Computed values

Calculations on a Ge-on-Pt substitution (Ge_Pt) in L12 TiPt3 (1/24 substitution) with PBEsol yield a substitution energy of 1.86 eV.

With HSE06, we obtain for Pb substituting for Sc in SrSc2O4 (space group Cmcm) (1 in 12) a substitution energy of 8.24 eV.

With SevenNet-l3i5 (machine-learned potential), we obtain for Fe substituting for V in VMoRu (space group P4/nmm) (1 in 8) (remark: doubtful: it relaxed to a cell whose proportions differ from the given one's by over 8%) a substitution energy of 0.35 eV.

Calculations on a Ge-on-As substitution (Ge_As) in Sr5As3 (space group P6_3/mcm) (1/12 substitution) with PBEsol yield a substitution energy of 1.40 eV.

Calculations on Se substituting for As in InGa3P3As (space group R3m) (1 in 4) with PBEsol (remark: doubtful) yield a substitution energy of -0.09 eV.

With r2SCAN+SOC, we obtain for a Hf-on-Ca substitution (Hf_Ca) (14-fold site) in Ca3Pd2 (space group R-3) (1/18 substitution) (remark: doubtful: it includes the strain energy of another functional's geometry) a substitution energy of 0.28 eV.

Calculations on a Sn-on-Ir substitution (Sn_Ir) in IrGe4 (space group P3_121) (1/6 substitution) with PBEsol yield a substitution energy of 3.02 eV.

With PBEsol, we obtain for an As-on-S substitution (As_S) (site 5 of 5) in Mg2Cd2ZnS5 (space group Imm2) (1/15 substitution) a substitution energy of 3.03 eV.

With PET-OMat-S (machine-learned potential), we obtain for a Cu-on-Zn substitution (Cu_Zn) (site 3 of 5) in Be5Zn5S8Te2 (space group Cm) (1/10 substitution) a substitution energy of 0.82 eV.

With OFR2, we obtain for a N-on-P substitution (N_P) (next to 4 In) in In2Ga5P3Sb4 (space group Cm) (1/9 substitution) (remark: doubtful: it includes the strain energy of another functional's geometry) a substitution energy of 1.09 eV.

With rVV10, we obtain for a Bi-on-Pt substitution (Bi_Pt) (site 2 of 2) in ZrTa2Pt2Se10 (space group P3m1) (1/6 substitution) a substitution energy of 1.21 eV.

With vdW-DF3-opt2, we obtain for an I-on-Te substitution (I_Te) in AgCuGa2Se2Te2 (space group C2) (1/10 substitution) (remark: doubtful: it includes the strain energy of another functional's geometry) a substitution energy of 0.11 eV.

With r2SCAN, we obtain for Br substituting for Te (8-fold site) in Ni6SbTe2 (space group I4mm) (1 in 8) a substitution energy of 1.32 eV.

With r2SCAN, we obtain for Mn substituting for Zr in c-Zr3N4 (space group I-43d) (1 in 12) a substitution energy of 4.79 eV.

With PBEsol, we obtain for Br substituting for O in ZnO (space group F-43m) (1 in 16) (remark: doubtful) a substitution energy of 2.58 eV.

Calculations on an As-on-S substitution (As_S) (site 2 of 4) in Cd8S4SeTe3 (space group Pm) (1/8 substitution) with HSE06 yield a substitution energy of 2.20 eV.